DFT results

We ran GGA-PBEsol on RbCsSc2Te4 (P-6m2) (remark: without LO-TO splitting) and found that its top optical phonon is 242 cm⁻¹.